{"compound": "amorphous-phase SiO2", "system": "reaction Si-O + HF → Si-F + H-O of one molecule with one Si-O bond, for one 1.62 Å Si–O bond chosen for its low-energy transition state, attacked Si coordinated by 4 O, leaving O by 2 Si, Si–O–Si angle 128°", "method": "PBE0-D3(BJ) on r²SCAN+rVV10 geometries", "remark": "barely checked against measurements; a learned potential made the glass; probably about 0.2 eV too low, to judge by coupled cluster on molecules; the highest of 2 saddles", "TS energy (relative to the isolated molecule and bare glass) [eV]": 0.59, "activation energy relative to the molecule's lowest-energy state next to the bond [eV]": 0.94}
{"compound": "NH2/NH-terminated amorphous Si3N4 (4.3 NH2/nm², 4.3 NH/nm²)", "system": "reaction N-H* + TiCl4 → N-TiCl3* + HCl at a full inhibitor layer of acetic acid (bound by AcOH + NH2* → C2H3O2* + NH3; 4.3 per nm²), less one molecule per cell,, lateral cell area: 1.16 nm²", "method": "HSE06-D3(BJ)//r²SCAN+rVV10", "remark": "not checked against measurements; its edge-sharing tetrahedra may be unusually reactive; one patch of a glass that a learned potential made; the slab has a lower form", "ΔE‡ relative to the separated reactants [eV]": -0.20, "energy barrier with respect to the adsorbed state [eV]": 1.33, "ΔE, separated reactants → adsorbed products [eV]": -0.52, "reaction energy from the separated reactants to the separated products [eV]": -0.53}
{"compound": "pristine Ru(0001)", "system": "reaction TiCl4 → TiCl3* + Cl* at a full inhibitor layer of acetylacetone (enol) (bound by Hacac → C5H7O2* + ½ H2; 2.5 per nm²), lateral cell area: 1.57 nm²", "method": "optB88-vdW//r²SCAN+rVV10", "remark": "not checked against measurements; from a constrained structure, not a true saddle; other bonds change too; the inhibitors move aside, over an unknown barrier; the top may be a constrained point on the way into the layer", "ΔE‡ relative to the separated reactants [eV]": -0.54, "transition-state destabilization by the inhibitor (positive if raised), inhibited minus uninhibited surface at their respective best sites [eV]": 2.14}